Simulation summary

trigonal MoW<sub>3</sub>SSe<sub>7</sub> [P3m1] / r²SCAN+D3(BJ) / crystallographic density D<sub>x</sub> 8.451 g cm⁻³ / avg. NN distance r<sub>NN</sub> 2.509 Å / a-axis lattice constant 3.283 Å / lattice parameter c 25.95 Å / ⟨d⟩ from the Mo site to its 6 NNs 2.522 Å
orthorhombic Mg<sub>3</sub>Hg<sub>2</sub>Se<sub>2</sub>Te<sub>3</sub> [Imm2] / PBEsol / crystallographic density D<sub>x</sub> 5.375 g cm⁻³ / avg. NN distance r<sub>NN</sub> 2.710 Å / a-axis lattice constant 4.479 Å / unit-cell parameter b 4.485 Å / lattice parameter c 31.21 Å / ⟨d⟩ from the Hg site to its 4 NNs 2.711 Å